DFT results

[r2SCAN+rVV10] a-HfO2 with an OH site density of 6.7 sites/nm², reaction [C7H17NO2Si]H* + Hf(NMe2)4 → [C7H17NO2Si]Hf(NMe2)3* + HNMe2 (Hf(NMe2)4 = tetrakis(dimethylamido)hafnium) at a full inhibitor layer of (3-aminopropyl)triethoxysilane (bound by APTES + H* → SiC7H18NO2* + C2H6O; 1.7 per nm²), less one molecule per cell,, A = 1.19 nm² per cell (remark: one patch of a glass that a learned potential made; the reference layer relaxed to a lower form): shorter active H-N distance in the transition state = 1.23 Å, max of the two reacting H-N distances at the TS = 1.42 Å, shorter active Hf-N distance in the transition state = 2.19 Å, max of the two reacting Hf-N distances at the TS = 3.11 Å
[r2SCAN+rVV10] a-SiO2 with an OH site density of 4.1 sites/nm², reaction O-[C3H9Si]* + AlHMe2 → O-AlHMe* + [C3H9Si]Me (AlHMe2 = hydridodimethylaluminium) at a full inhibitor layer of (dimethylamino)trimethylsilane (bound by SiMe3(NMe2) + H* → SiC3H9* + C2H7N; 2.8 per nm²), A = 1.45 nm² per cell (remark: one patch of a glass that a learned potential made; the slab has a lower form): Bader charge of the reacting O atom at the transition state = -1.72 e, Bader charge of the reacting Si atom at the transition state = 2.88 e, Bader charge of the reacting Al atom at the transition state = 2.43 e, Bader charge of the reacting C atom at the transition state = -0.76 e